DFT-PBE gives a (0 1 0)-oriented HfTiN surface [Cmmm] (thickness t = 11.2 Å) an E_surf of 2.63 J m-2. DFT-PBEsol predicts that a (0001)-oriented Li2AgP surface [P63/mmc] (thickness t = 19.0 Å) has an E_surf of 0.49 J m-2. DFT-PBE gives the (11-20) surface of MnNiAl [P63/mmc] (6.2 Å film) an E_surf of 1.88 J m-2. DFT-PBE gives a (1 1 0)-oriented Pb2SnSe2Te surface [I4/mmm] (thickness t = 12.2 Å) (remark: doubtful: it includes the strain energy of another functional's geometry) an E_surf of 0.15 J m-2. DFT (LDA) predicts that a (1 1 0)-oriented BaSrCa8 surface [P4/m] (thickness t = 12.4 Å) (remark: doubtful: it includes the strain energy of another functional's geometry) has an E_surf of 0.78 J m-2. DFT (LDA) gives the (100) surface of Ti2Mo2CN [I-4m2] (8.4 Å film) (remark: doubtful: it includes the strain energy of another functional's geometry) an E_surf of 2.45 J m-2. DFT-PBE gives the (100) surface of ScAlN2 [C2/m] (19.7 Å film) an E_surf of 1.04 J m-2. DFT-PBE predicts that a (1 1 0)-oriented L21 TiCo2Sn surface (thickness t = 8.5 Å) (remark: doubtful: it includes the strain energy of another functional's geometry) has an E_surf of 1.68 J m-2. DFT-PBE gives a (1 1 0)-oriented TaW3 surface [Fm-3m] (thickness t = 4.5 Å) (remark: doubtful: it includes the strain energy of another functional's geometry) an E_surf of 3.07 J m-2. DFT-PBE predicts that a (1 1 0)-oriented fct FePt surface (thickness t = 5.7 Å) (remark: doubtful: it includes the strain energy of another functional's geometry) has an E_surf of 2.28 J m-2. PET-OMAD-S (machine-learned potential) gives a (10-10)-oriented Sr2MgH6 surface [P-3m1] (thickness t = 9.4 Å) an E_surf of 0.69 J m-2. DFT (LDA) gives a (11-20)-oriented Cs4RhCuC4 surface [P-3m1] (thickness t = 8.4 Å) (remark: doubtful: it includes the strain energy of another functional's geometry) an E_surf of 0.44 J m-2.